{"compound": "Ga-Zn-O in the amorphous phase (Ga:Zn at. ratio 1:2)", "system": "Zn atom (bonded to 4 O; 3.05 Å from the defect) at an O vacancy (charge 0; the missing O was bonded to 4 Zn; nearest metals Zn at 1.7 Å, Zn at 1.8 Å, Zn at 2.0 Å, Zn at 3.1 Å and Zn at 3.3 Å)", "method": "LAK on r²SCAN geometries", "remark": "such values missed their lab check; a learned potential made the glass", "C_Q(⁶⁷Zn) [MHz]": 18.8}
{"compound": "Mo", "space_group": "Im-3m", "system": "freestanding (111) thin film (t = 1.18 nm), 13 atomic layers, with 5.8 Cl atoms/nm² adsorbed in an ordered layer on the top face, 300 K, current along [10-1], by projection on atomic spheres", "method": "r2SCAN", "ballistic conductance projected onto the Cl adsorbate, normalized to the total [%]": 0.8, "fraction of the ballistic conductance carried by layer 1 from the top [%]": 10.3, "fraction of the ballistic conductance carried by layer 2 from the top [%]": 3.8, "fraction of the ballistic conductance carried by layer 3 from the top [%]": 8.1, "fraction of the ballistic conductance carried by layer 4 from the top [%]": 4.8, "fraction of the ballistic conductance carried by layer 5 from the top [%]": 8.1}
{"compound": "amorphous In-Ga-Zn oxide (In:Ga:Zn = 5:1:3)", "system": "In atom (neighbours O at 2.07, 2.09, 2.11, 2.20 and 2.23 Å; nearest metal In at 3.21 Å; 5.32 Å from the defect) at an O vacancy holding one H (charge 0; as H on metal; the missing O was bonded to 2 In and 2 Zn; nearest metals Zn at 2.0 Å, In at 2.1 Å, In at 2.1 Å, Zn at 3.2 Å and Zn at 3.5 Å)", "method": "r2SCAN", "remark": "a learned potential made the glass; it may ionize in a larger cell; this form is never the stable one in HSE06", "site-projected s spin magnetisation (PAW sphere) [electrons]": 0.003, "l = 1 projected spin population in the atom's PAW augmentation sphere [electrons]": 0.001, "spin-up minus spin-down d occupation in the atom's PAW sphere [electrons]": 0.001}
{"compound": "amorphous mixed oxide of indium, gallium and zinc in the atomic proportions 5:1:6", "system": "In atom (neighbours O at 2.06, 2.08, 2.11 and 2.26 Å; nearest metal In at 2.97 Å; 1.98 Å from the defect) at an O vacancy holding one H (charge 0; as H on metal; the missing O was bonded to 2 In and 2 Zn; nearest metals Zn at 1.9 Å, In at 2.0 Å, In at 2.0 Å, Zn at 2.3 Å and Zn at 3.1 Å)", "method": "r2SCAN", "remark": "a learned potential made the glass; it may ionize in a larger cell; this form is never the stable one in HSE06", "site-projected s spin magnetisation (PAW sphere) [electrons]": 0.010, "l = 1 projected spin population in the atom's PAW augmentation sphere [electrons]": 0.009, "spin-up minus spin-down d occupation in the atom's PAW sphere [electrons]": 0.005}